{"compound": "BaCa2Br6", "space_group": "P-31m", "system": "(11-20) surface, 14.7 Å film", "method": "hybrid DFT (HSE06)", "VBM depth below vacuum [eV]": 7.78}
{"compound": "FeWO4Cl", "space_group": "P4/nmm", "system": "sheet, 1 layer", "method": "rVV10", "remark": "not the ground state", "VBM depth below vacuum [eV]": 7.65}
{"compound": "RhAlCl6", "system": "two-dimensional structure", "method": "hybrid DFT (HSE06)", "VBM depth below vacuum [eV]": 8.15}
{"compound": "CaNb2O6", "space_group": "C2/m", "system": "(010) surface, 7.6 Å film", "method": "SG4", "VBM depth below vacuum [eV]": 6.43}
{"compound": "In2AlBSb4", "space_group": "Cm", "system": "(010) surface, 8.6 Å film", "method": "DFT-PBEsol", "VBM depth below vacuum [eV]": 4.72}
{"compound": "CuNiSbS3", "space_group": "P212121", "system": "(010) surface, 3.7 Å film", "method": "DFT-PBEsol", "VBM depth below vacuum [eV]": 5.15}
{"compound": "GdNbO4", "space_group": "C2/c", "system": "(010) surface, 5.5 Å film", "method": "DFT (r2SCAN)", "VBM depth below vacuum [eV]": 7.30}
{"compound": "Rb4IrO4", "space_group": "C2/m", "system": "(010) surface, 6.5 Å film", "method": "DFT-PBEsol", "VBM depth below vacuum [eV]": 1.31}
{"compound": "wolframite-type GaNbO4", "system": "(010) surface, 16.7 Å film", "method": "hybrid DFT (HSE06)", "VBM depth below vacuum [eV]": 8.44}
{"compound": "ordered Ga0.2Al0.8N", "space_group": "Immm", "system": "(001) surface, 21.7 Å film", "method": "DFT (LDA)", "VBM depth below vacuum [eV]": 4.84}
{"compound": "CdHgSe2", "space_group": "Cm", "system": "(010) surface, 4.3 Å film", "method": "rev-vdW-DF2", "VBM depth below vacuum [eV]": 5.56}
{"compound": "BaBi2O4", "space_group": "C2/m", "system": "two-dimensional structure, 2 layers", "method": "r2SCAN+D4", "VBM depth below vacuum [eV]": 4.84}
{"compound": "Cr2TeO6", "system": "thin (001)-oriented layer, about 9 Å thick, with S for the outermost O", "method": "DFT-PBEsol", "VBM depth below vacuum [eV]": 5.40}
{"compound": "BeCd3Te4", "space_group": "I-42m", "system": "(100) surface, 15.7 Å film", "method": "DFT (r2SCAN)", "VBM depth below vacuum [eV]": 5.67}
{"compound": "InAlSe3", "system": "neutral Se vacancy (next to 1 Al) in a sheet, 45-atom cell", "method": "r2SCAN+rVV10", "remark": "doubtful", "VBM depth below vacuum [eV]": 6.41}
{"compound": "antifluorite Mg2Ge", "space_group": "Fm-3m", "system": "(110) surface, 13.5 Å film", "method": "rSCAN", "VBM depth below vacuum [eV]": 4.06}